trigonal TiMoSe₃Te (P3m1), neutral Te-on-Se antisite (site 3 of 3), 24-atom supercell
functional: DFT (LDA)
density of states within about 0.4 eV of the Fermi energy: 0.384 states/eV per atom